Calculated properties

When SrIrGe<sub>2</sub> (R-3m, #166) is calculated with HSE12s (remark: without LO-TO splitting), the top optical phonon is 203 cm⁻¹.
We ran MS0 on As<sub>2</sub>O<sub>2</sub>Se (I4/mmm, #139) and found that its calculated band gap is 0.00 eV.
We ran HSE06 hybrid DFT on VNi<sub>6</sub>Sn (P4/mmm, #123) and found that its elastic constant C33 is 282.5 GPa, its elastic constant C44 is 108.0 GPa, its Poisson's ratio (Hill average) is 0.303, its longitudinal speed of sound in a polycrystal is 5.930 km/s, its transverse speed of sound in a polycrystal is 3.155 km/s and its elastic Debye temperature is 463.0 K.
We ran r²SCAN+D3(BJ) on BaAlInO<sub>4</sub> (P6<sub>3</sub>, #173) (remark: doubtful: it includes the strain energy of another functional's geometry) and found that its energy of formation is -2.67 eV per atom.
When LaPrPt<sub>10</sub> (Immm, #71) is calculated with LDA+U, the calculated band gap is 0.00 eV.
We ran revPBE0 on LiIrSe2 (R-3m) (+3% biaxial strain in the (11-20) plane) and found that its calculated band gap is 2.38 eV.
When YGaSe<sub>3</sub> (R3m, #160) is calculated with HSE06+D3(BJ), the calculated band gap is 1.14 eV.
We ran HSE06 hybrid DFT on chalcopyrite CuGaSe2 (I-42d) (+0.5% biaxial strain in the (100) plane) and found that its lowest optical phonon at the zone centre (negative if imaginary) is 64.26 cm⁻¹.